Calculated properties

Compound & Symmetry & Functional & Lowest optical phonon at the zone centre (negative if imaginary) [cm⁻¹] \\
\hline
BeZnPb2N4 & I-4 & PET-MAD-S 1.6+D3(BJ) (machine-learned potential) & 104.5 \\